- InGaS2, isolated sheet, in-plane εxx = εyy = +2%: LDA (remark: doubtful) hole mass (harmonic mean over directions) 3.455 m_e